Relaxed structures from a DFT study of the reaction TiCl4* → TiCl3* + Cl* on Al-terminated γ-TiAl(110) precovered with 3.7 CH3CH(CH2)CH3 per nm²

They can include metastable forms and reference structures, such as a clean host or a free molecule. Learned potentials proposed many of the starting structures, and made any amorphous part.

A slab (Al48C20H45Ti36), relaxed in rev-vdW-DF2 with the first 48 atoms held:
149
Lattice="12.1905 0 0 -4.0635 11.2331 0 0 0 27.5" pbc="T T F"
Al 0 1.404 6
Al 4.064 1.404 6
Al 8.127 1.404 6
Al 0 4.212 6
Al 4.064 4.212 6
Al 8.127 4.212 6
Al 0 7.021 6
Al 4.064 7.021 6
Al 8.127 7.021 6
Al 0 9.829 6
Al 4.064 9.829 6
Al 8.127 9.829 6
Ti 2.032 0 7.404
Ti 6.095 0 7.404
Ti 10.159 0 7.404
Ti 2.032 2.808 7.404
Ti 6.095 2.808 7.404
Ti 10.159 2.808 7.404
Ti -2.032 5.617 7.404
Ti 2.032 5.617 7.404
Ti 6.095 5.617 7.404
Ti -2.032 8.425 7.404
Ti 2.032 8.425 7.404
Ti 6.095 8.425 7.404
Al 0 1.404 8.808
Al 4.064 1.404 8.808
Al 8.127 1.404 8.808
Al 0 4.212 8.808
Al 4.064 4.212 8.808
Al 8.127 4.212 8.808
Al 0 7.021 8.808
Al 4.064 7.021 8.808
Al 8.127 7.021 8.808
Al 0 9.829 8.808
Al 4.064 9.829 8.808
Al 8.127 9.829 8.808
Ti 2.032 0 10.212
Ti 6.095 0 10.212
Ti 10.159 0 10.212
Ti 2.032 2.808 10.212
Ti 6.095 2.808 10.212
Ti 10.159 2.808 10.212
Ti -2.032 5.617 10.212
Ti 2.032 5.617 10.212
Ti 6.095 5.617 10.212
Ti -2.032 8.425 10.212
Ti 2.032 8.425 10.212
Ti 6.095 8.425 10.212
Al 0.003 1.417 11.587
Al 4.059 1.399 11.62
Al 8.124 1.411 11.643
Al 0.008 4.219 11.641
Al 8.127 4.207 11.616
Al -0.004 7.032 11.629
Al 4.067 7.024 11.622
Al 8.135 6.997 11.643
Al -0.008 9.826 11.634
Al 4.068 9.813 11.604
Al 8.122 9.834 11.624
Al 4.061 4.212 11.653
Ti 2.009 0.001 13.024
Ti 10.145 0.015 12.967
Ti 2.035 2.813 13.045
Ti 6.094 2.8 13.036
Ti 10.175 2.821 13.027
Ti -1.996 5.61 13.033
Ti 2.039 5.628 13.049
Ti 6.099 5.604 13.04
Ti -2.086 8.421 13.05
Ti 2.031 8.434 13.043
Ti 6.149 8.397 13.037
Ti 2.037 11.232 13.033
Al -0.016 1.436 14.262
Al 4.072 1.388 14.332
Al 8.122 4.182 14.312
Al 4.081 7.032 14.328
Al -0.041 7.052 14.347
Al 4.122 9.787 14.298
Al -0.034 9.828 14.357
Al 8.221 1.413 14.672
Al 8.047 6.966 14.691
Al 8.161 9.881 14.679
Al 0.168 4.249 14.787
Al 3.699 4.181 14.841
H 11.479 0.345 16.47
C 8.077 0.859 16.62
C 7.718 10.513 16.581
H 5.346 4.545 16.722
H 9.334 6.142 16.675
C 8.502 6.872 16.661
H -1.685 10.814 16.661
H 4.301 11.019 16.659
H 6.992 0.871 16.837
C 0.028 3.905 16.772
C 4.242 4.458 16.763
H 0.99 6.545 16.767
H 5.788 7.526 16.773
H 6.765 9.995 16.799
H 4.167 1.614 16.868
H -0.779 3.153 16.873
H 8.883 3.594 16.852
H 8.971 7.838 16.92
H 0.964 3.362 17.016
H 3.881 5.479 16.996
H 1.636 1.031 17.372
H 9.927 1.476 17.535
H 7.094 5.466 17.463
C -2.223 11.193 17.545
H -1.167 5.502 17.582
C 8.844 1.59 17.73
H 5.606 2.248 17.696
C 7.462 6.476 17.72
C 4.514 2.146 17.774
C 8.53 3.083 17.767
C -0.199 5.017 17.808
C 0.883 6.097 17.771
C 6.248 7.405 17.768
C -3.521 10.428 17.782
H 7.446 3.257 17.855
H 2.762 3.372 17.918
C 3.858 3.516 17.916
H 1.865 5.675 18.038
H -3.258 9.37 17.957
H 6.537 8.404 18.128
H -1.552 11.115 18.414
H 0.66 6.912 18.478
H 5.479 7.014 18.453
H 4.29 1.495 18.634
H 9.015 3.573 18.623
H 11.805 0.782 18.955
C 8.546 0.957 19.096
H 8.99 5.752 19.119
C 8.104 6.404 19.113
C 7.991 10.945 19.058
H 4.693 11.11 19.088
C -0.286 4.428 19.223
H -1.056 3.644 19.287
C 4.244 4.131 19.269
H 5.336 4.274 19.329
H 7.058 10.402 19.271
H 7.482 1.09 19.355
H 3.77 5.115 19.413
H 8.427 7.408 19.436
H 0.677 3.969 19.505
H 9.15 1.418 19.895
H 7.392 6.023 19.864
H -3.535 10.837 19.931
H -0.522 5.203 19.971
H 3.941 3.482 20.106
